DFT results

Q: What does HSE give for Ir substituting for Ga (Ir(Ga)) in IGZO (space group P2/m) (with its cations ordered, net spin 1 μB at charge +1 and 2 μB at charge 0) (remark: such barriers missed their lab check, and real ones can be far lower)?
A: The classical electron capture barrier at charge +1 from the configuration coordinate diagram is 0.02 eV, the Marcus barrier for conduction-band electron capture by the +1 charge state is 0.02 eV, the classical barrier for hole capture at charge state 0 (configuration-coordinate diagram) is 0.29 eV and the hole capture barrier from Marcus theory (initial charge state 0) is 0.24 eV.

Q: What does HISS give for a complex of H in an interstitial position and an O monovacancy (H(i)–V(O)) in c-indium oxide (net spin 0 μB at charge +3 and 1 μB at charge +2) (remark: one charge is never the lowest (negative U); the pair isn't bound at some charges; the host also self-traps holes; such barriers missed their lab check, and real ones can be far lower)?
A: The classical barrier for hole capture at charge state +2 (configuration-coordinate diagram) is 1.24 eV.

Task: estimate the r²SCAN result for Ga on Si's site in α-quartz SiO2 (space group P3221) (net spin 2 μB at charge +1 and 1 μB at charge 0, in a metastable form at charge 0) (remark: one charge would lose its carrier to a band; such barriers missed their lab check, and real ones can be far lower).
Answer: classical barrier for hole capture at charge state 0 (configuration-coordinate diagram) 0.21 eV and hole capture barrier from Marcus theory (initial charge state 0) 0.21 eV

Q: What does HISS give for Ta substituting for Si (Ta(Si)) in beta-silicon nitride (net spin 0 μB at charge -1 and 1 μB at charge -2) (remark: the spin is unsure; such barriers missed their lab check, and real ones can be far lower)?
A: The classical electron capture barrier at charge -1 from the configuration coordinate diagram is 0.01 eV and the Marcus barrier for conduction-band electron capture by the -1 charge state is 0.01 eV.